AgBC4N4 (P-43m) by r2SCAN+D3(BJ) -> atomic volume 18.7 Å^3/atom
ZrIn$_{2}$Al (I$\bar{4}$m2) by PBEsol -> atomic volume 20.3 Å^3/atom
ZnHgAl (P4/nmm) by r2SCAN+D3(BJ) -> atomic volume 18.2 Å^3/atom
MgP$_{2}$O$_{6}$ (P$\bar{3}$1m) by LDA -> atomic volume 8.5 Å^3/atom
Ti4CN (Cmmm) by HSE06 -> atomic volume 12.5 Å^3/atom
Ti4CN3 (P-3m1) by PBEsol -> atomic volume 9.5 Å^3/atom
Zr$_{3}$Ti$_{3}$Te$_{4}$ (Amm2), -1% axial strain in the [100] direction by r2SCAN+D3(BJ) -> atomic volume 23.5 Å^3/atom
AlGaS3 (Cc) by PBEsol -> atomic volume 21.3 Å^3/atom